Calculated properties

compound	system	theory	remark	quadrupole coupling C_Q of ¹⁷O [MHz]
amorphous InGaZnO4 (a-InGaZnO4)	O atom (bonded to 2 In and 2 Zn; 2.65 Å from the defect) at an O vacancy holding one H (charge -1; as H on metal; the missing O was bonded to 1 In, 2 Ga and 1 Zn; nearest metals Ga at 2.0 Å, Zn at 2.0 Å, Ga at 2.2 Å, In at 2.4 Å and Zn at 3.3 Å)	LAK on r2SCAN geometries	such values missed their lab check; a learned potential made the glass; it may ionize in a larger cell; metals trap two of the electrons, and in HSE06 such forms are almost never as stable as charge +1	-2.62